Computed values

Diffusion of interstitial N in Ta (Im-3m) (at the top of the highest barrier on the 3D diffusion pathway, 4 Ta neighboring N) was studied in DFT-r2SCAN (remark: rough, from a coarse k-mesh), where its relaxation volume equals 9.3 Å³. Within PBE0-D3(BJ)/SMD//B3LYP-D4, the aqueous cleavage of the Ge-O bond of Ge(OH)3-OSiH3 (a cluster model of SiGe's oxide) by HF2⁻ (4 further explicit waters, etchant at 1 mol/L, associative path) (remark: this method missed its lab check) is found to have a Gibbs energy barrier at 25 °C (largest rise from the reactants or any minimum reached first) of 42.2 kJ/mol and a log10 of the Eyring rate per bond in s⁻¹ (25 °C, 1 mol/L of etchant) of 5.4. The band of the antisymmetric deformation of CH3 bonded to Si (mixed with the antisymmetric deformation of CH3 bonded to Al; 4 modes per cell) at the reacting site after the step SiMe3* → SiMe2* + Me* (earlier: SiMe3(NMe2) dissociates at its bond to NMe2) on clean Al(111) (slab model with a cell area of 1.1 nm²) was studied in DFT-PBEsol (remark: not checked against measurements; the product may have lower forms), where its infrared intensity (per cell, field normal to the surface) equals 1.9 km/mol. A Ga atom (bonded to 4 O; 2.39 Å from the defect) at an O vacancy holding two H (charge +2; as one H on metal and a hydroxyl; the missing O was bonded to 2 In, 1 Ga and 1 Zn; nearest metals Zn at 1.8 Å, Ga at 1.9 Å, In at 2.8 Å, In at 2.8 Å and In at 3.2 Å) in amorphous In-Ga-Zn oxide (In:Ga:Zn = 3:2:1) was studied in DFT-r2SCAN (remark: not checked against measurements; a learned potential made the glass; without the cell's charged background, about 0.2 eV higher per unit of positive charge; with the core hole its sign may differ), where its initial-state Ga 1s binding-energy shift (relative to its element's mean in the defect-free film) equals 0.34 eV and its initial-state Ga 1s binding-energy shift (relative to the same atom without the defect) equals 0.12 eV. Within rev-vdW-DF2, cyclo[C(CH3)(SiH)CHCHCHCH]* → cyclo[C(CH3)(Si)CHCHCHCH]* + H* on the Sc/Si-terminated ScSi(010) surface (axes c < a < b) (remark: not checked against measurements) is found to have a reaction energy (each species adsorbed separately) of -0.13 eV. gaseous Co(CO)2(NO)(NMe3) (name: dicarbonyl(nitrosyl)(trimethylamine)cobalt) was studied in B2GP-PLYP-D3(BJ)//ωB97X-D3(BJ) (remark: not checked against measurements), where its adiabatic ionization energy equals 7.38 eV, its adiabatic electron affinity (the anion is in loosely held pieces) equals 0.19 eV and its anion vertical detachment energy (the anion is in loosely held pieces) equals 1.20 eV. Be diffusion by exchange with a vacancy in ScAl (Pm-3m) (occupying the Al lattice site, associated with a missing Al atom) was studied in RPBE on r2SCAN geometries (remark: the same calculation in r2SCAN missed its lab check; the whole cell distorts, so it may depend on the cell's size; an upper bound), where its activation energy of diffusion at a fixed vacancy concentration equals 2.46 eV. H2PO4⁻-mediated Si–O bond scission in the SiO2 model cluster Si(OSiH3)(OH)F-OSiH3 in water (3 extra explicit H2O, [etchant] = 1 M, associative alternative to the lowest pathway found) was studied in r2SCAN-D4/SMD//B3LYP-D4 (remark: this method missed its lab check), where its Gibbs energy barrier at 25 °C (largest rise from the reactants or any minimum reached first) equals 50.7 kJ/mol. Within r2SCAN+rVV10, the etch step (*Ge)2Ge(OH)2 + H2O(g) + H2O(g) → (*Ge)Ge(OH)3 + *GeH + H2O(g) (H2O breaking the Ge-Ge back bond, with a second H2O as the proton's relay; once the site has reacted with 1 H2O) on Ge(100)-(2×1), with one H on each dimer atom (1.28 nm² cell) (remark: its k-points omit Γ, so the gap may be too wide) is found to have a lowest unoccupied level of the slab (after the step, with any gaseous product gone, relative to vacuum) of -3.41 eV. Within harmonic transition-state theory on RPBE//rev-vdW-DF2, the surface reaction SiCl4(a) → SiCl3(a) + Cl(a) on the Si termination of NiSi2(111) in the presence of 13.0 preadsorbed Si atoms per nm² (periodic surface cell of 1.15 square nanometres) (remark: the saddle is mainly another motion than the bond's breaking; the reactant is unbound in this method, so this means little) is found to have a log10 of the forward rate constant in s⁻¹ (200 °C) of 3.2, a log10 of the forward rate constant in s⁻¹ (300 °C) of 4.8 and a log10 of the forward rate constant in s⁻¹ (400 °C) of 5.9. A Zn atom (bonded to 4 O; 3.21 Å from the defect) at interstitial H (charge -1; as a hydroxyl; nearest metals Zn at 2.5 Å, In at 2.8 Å, Zn at 2.9 Å, Zn at 3.1 Å and In at 3.1 Å) in a-In-Zn-O (cation ratio In:Zn = 1:2) was studied in DFT-r2SCAN (remark: such values missed their lab check; a learned potential made the glass; it may ionize in a larger cell; metals trap two of the electrons, and in HSE06 such forms are almost never as stable as charge +1), where its quadrupole coupling C_Q of ⁶⁷Zn equals -23.7 MHz and its field-gradient asymmetry η equals 0.64. Hf on Si's site next to a vacancy of N in beta-Si3N4 (P63/m) (charge 0, spin 1/2, on the N site with 3 Si at a mean 1.73 Å, about Cs symmetry, nucleus: N with 2 Si at 1.71 Å and 1 Hf at 2.07 Å, 2.07 Å from the atom with the most spin) was studied in r2SCAN on HSE06 geometries, where its net spin on the atom (in its Voronoi cell) equals 0.054 electrons. An O atom (bonded to 3 In and 1 Zn at 1.99 to 2.22 Å) in amorphous In-Zn oxide (In:Zn = 2:1) (defect-free, quenched sample 3) was studied in r2SCAN with semicore states (remark: such values missed their lab check; a learned potential made the glass), where its quadrupole coupling C_Q of ¹⁷O equals 2.14 MHz. SiH3SiH2 on CH3-covered, Si-terminated TaSi2(10-12) (CH3 coverage 7.9 nm⁻²) (periodic surface cell of 1.53 square nanometres) was studied in rev-vdW-DF2 (remark: this method missed its lab check on clean surfaces; the surface itself rearranges; the layer rearranges into a higher form than its reference, and a lower one may exist; an adsorbed state may be short-lived; the layer has a lower arrangement that the search missed), where its formation energy (against SiH4(g) and H2(g)) equals -0.76 eV. Within r2SCAN + transition-state theory with a kT/h prefactor, a Ge dangling-bond centre with two Ge and one Si neighbours near the interface of SiO2 and relaxed Si0.25Ge0.75(001) (0.5 Å into the Si0.25Ge0.75 from interface 2, total charge 0, reaction: Ge-H + H2O → Ge-OH + H2) (remark: one path at one site in one model; not checked against measurements) is found to have a log10 of the zero-point-corrected forward rate per second (at 125 °C) of -11.3 and a log10 of the zero-point-corrected forward rate per second (at 400 °C) of -1.2. wurtzite ZnO with Cd on 25% of the cation sites ((0001) film at +1% biaxial strain, one quasi-random Zn36Cd12O48 cell, lowest unconstrained path found for polarization reversal in 48 formula units) was studied in DFT-PBEsol (remark: not checked against measurements), where its switching barrier equals 48.0 meV per formula unit. Within ωB97M-V/SMD//B3LYP-D4, the aqueous oxidation of the Si-Si bond of SiH2-Si on an edge of a ten-atom cage cut from silicon and capped with H, as on a (100) face (a cluster model of silicon) by peracetic acid with HF (3 further explicit waters, etchant at 1 mol/L, its parts already together, multistep oxidation) (remark: this method missed its lab check; the change with temperature is unreliable) is found to have a Gibbs energy barrier at 80 °C (largest rise from the reactants or any minimum reached first) of 131.2 kJ/mol and a log10 of the Eyring rate per bond in s⁻¹ (80 °C, 1 mol/L of preassociated etchant) of -6.5. Within rev-vdW-DF2//r2SCAN+rVV10, the reaction HCl(g) → HCl(surface, split or whole) on 4H-polytype SiC(0001) with a single H on each top Si atom, after it has adsorbed 6.1 HCl per nm² (in-plane supercell area: 0.98 nm2) (remark: r2SCAN+rVV10 missed its lab check on metals; a rebuilt layer, which a real surface needn't reach; on the hexagonally stacked one of this polytype's two terraces) is found to have a mean reaction energy (from zero up to this coverage) of -0.58 eV and a mean reaction energy (from 4.1 per nm² up to this coverage) of -0.55 eV. antipolar orthorhombic ZrO2 (Pbca) with 6.25% of the cations replaced by Y and 3.12% of the anions by H (fully relaxed, single Zr30Y2O62H2 SQS) was studied in DFT (LDA) (remark: not checked against measurements), where its calculated band gap (counting any defect levels) equals 3.74 eV. Within HSE06 (partly with r2SCAN force constants) + T-matrix and Boltzmann transport, interstitial Ni in wurtzite ZnO (P63mc) (charge +2, 2 unpaired electrons, no free-carrier scattering, 1e20 defects/cm³) (remark: the same calculation in r2SCAN missed its lab check on dopants that give free carriers; the defect's scattering is probably a little low; leaves out scattering by the defect's spin or reorientation) is found to have a mean phonon-defect scattering rate from the force-constant change alone (1.5 THz) of 2.9 ns⁻¹, a mean phonon-defect scattering rate from the force-constant change alone (2 THz) of 23 ns⁻¹, a mean phonon-defect scattering rate from the force-constant change alone (3 THz) of 76 ns⁻¹ and a mean phonon-defect scattering rate from the force-constant change alone (4 THz) of 98 ns⁻¹. Within non-spin-polarized r2SCAN+rVV10//rev-vdW-DF2 in VASP, CH3CH2CH2CH2(ads) → CH3CH2CHCH2(ads) + H(ads) on the Rh(100) surface (remark: the same calculation in rev-vdW-DF2 missed its lab check; these minima needn't be the lowest) is found to have a forward barrier from the local minimum just before the transition state of -0.006 eV and a reverse barrier from the local minimum just after the transition state of 0.667 eV. Al replacing Si complexed with P replacing Si (Al_Si–P_Si) in zircon-type HfSiO4 (charge +1, spin 1/2, about Cs symmetry, nucleus: O with 1 Si at 1.63 Å and 2 Hf at 2.11 to 2.31 Å, 2.77 Å from the atom with the most spin, mean of 2 alike) was studied in DFT-HSE06, where its net p spin on the atom (in its PAW sphere) equals 0.029 electrons. A Ga atom (neighbours O at 1.81, 1.88 and 1.93 Å; nearest metal Ga at 2.79 Å; 1.62 Å from the defect) with the most spin in its sphere at an O vacancy with one H 3.0 Å away (charge 0; as H on metal; the missing O was bonded to 3 Ga; the metals nearest to the vacant site are Ga at 1.6 Å, Ga at 1.8 Å, Ga at 2.2 Å, Ga at 3.5 Å and Ga at 3.5 Å) in amorphous In-Ga oxide (In:Ga = 1:5) was studied in LAK on r2SCAN geometries (remark: not checked against measurements; a learned potential made the glass; the isotropic part lacks core polarization; this form is never the stable one in HSE06), where its isotropic ⁶⁹Ga hyperfine coupling equals 2088 MHz, its principal ⁶⁹Ga hyperfine value (smallest in size) equals 2013 MHz, its principal ⁶⁹Ga hyperfine value (middle in size) equals 2016 MHz and its principal ⁶⁹Ga hyperfine value (largest in size) equals 2236 MHz. the Co/Si-terminated CoSi(100) slab with Rh substituted for one of its top-layer Si atoms was studied in r2SCAN+rVV10 on rescaled rev-vdW-DF2 geometries (remark: the same calculation in rev-vdW-DF2 missed its lab check on pure metals; the slab may have a lower magnetic state; the clean slab may be magnetic), where its substitution energy (Rh taken from solid Rh, Si returned to solid Si) equals 1.89 eV.